Task: estimate the r2SCAN meta-GGA result for the YGe2(130) surface (Cmcm, orthorhombic).
Answer: surface energy σ 0.92 J m⁻²

Q: What does r2SCAN meta-GGA give for the Lu2ScNi9(11-26) surface (R3m, rhombohedral)?
A: The surface energy σ is 2.09 J m⁻².

Q: What does r2SCAN meta-GGA give for the HfZr3C2(01-12) surface (R-3m, rhombohedral)?
A: The surface energy σ is 1.83 J m⁻².

Task: estimate the r2SCAN meta-GGA result for the (0001) surface of Ti4PbC3 (P63/mmc).
Answer: surface energy σ 1.30 J m⁻²

Q: What does r2SCAN meta-GGA give for the ErRhGe(102) surface (Pnma, orthorhombic)?
A: The surface energy σ is 1.56 J m⁻².

Q: What does r2SCAN+rVV10 give for the (110) surface of CuCd2AlTe4 (I-42m)?
A: The surface energy σ is 0.44 J m⁻².

Task: estimate the r2SCAN meta-GGA result for the (001) surface of orthorhombic LuFeO3 (Pnma).
Answer: surface energy σ 1.49 J m⁻²

Task: estimate the r2SCAN meta-GGA result for the Ba8Sr7Bi8ZnIn8O48(2-10) surface (P1, triclinic) (remark: may be polar).
Answer: surface energy σ 1.14 J m⁻²

Q: What does r2SCAN meta-GGA give for the Cu6ZnGe(10-10) surface (P-6m2, hexagonal)?
A: The surface energy σ is 1.18 J m⁻².

Task: estimate the r2SCAN meta-GGA result for the (110) surface of Ir3Ge7 (Im-3m).
Answer: surface energy σ 1.16 J m⁻²

Task: estimate the r2SCAN+rVV10 result for the (31-1) surface of TeSe4 (Cc) (remark: may be polar).
Answer: surface energy σ 0.22 J m⁻²

Task: estimate the r2SCAN+rVV10 result for the Ce2FeRu3(11-23) surface (R-3m, rhombohedral).
Answer: surface energy σ 1.84 J m⁻²

Task: estimate the r2SCAN+rVV10 result for the TlSeS2(102) surface (P1, triclinic).
Answer: surface energy σ 0.21 J m⁻²

Q: What does r2SCAN+rVV10 give for the (10-14) surface of UTaC2 (R-3m)?
A: The surface energy σ is 2.07 J m⁻².

Q: What does r2SCAN meta-GGA give for the Fe3Ga3Si2(10-1) surface (P-1, triclinic)?
A: The surface energy σ is 1.16 J m⁻².

Task: estimate the r2SCAN+rVV10 result for the orthorhombic perovskite BaHfS3(120) surface.
Answer: surface energy σ 0.85 J m⁻²

Q: What does r2SCAN+rVV10 give for the TlAgTe2(102) surface (P4/nmm, tetragonal) (remark: perhaps lowered by a distortion)?
A: The surface energy σ is 0.42 J m⁻².

Task: estimate the r2SCAN meta-GGA result for the (130) surface of SrPdIn2 (Cmcm).
Answer: surface energy σ 0.74 J m⁻²

Q: What does r2SCAN meta-GGA give for the (331) surface of CoPt7 (Fm-3m)?
A: The surface energy σ is 1.99 J m⁻².

Task: estimate the r2SCAN meta-GGA result for the Zn2SiO4(110) surface (I-42d, tetragonal).
Answer: surface energy σ 1.11 J m⁻²

Q: What does r2SCAN meta-GGA give for the MoCr7(10-11) surface (R-3m, rhombohedral)?
A: The surface energy σ is 2.59 J m⁻².

Q: What does r2SCAN meta-GGA give for the In2GeSe(110) surface (I-42d, tetragonal)?
A: The surface energy σ is 0.48 J m⁻².

Q: What does r2SCAN meta-GGA give for the (111) surface of Gd3Ni6In2 (Im-3m) (remark: perhaps lowered by a distortion)?
A: The surface energy σ is 1.29 J m⁻².

Q: What does r2SCAN meta-GGA give for the GdCo3Ga2(21-30) surface (P6/mmm, hexagonal)?
A: The surface energy σ is 1.70 J m⁻².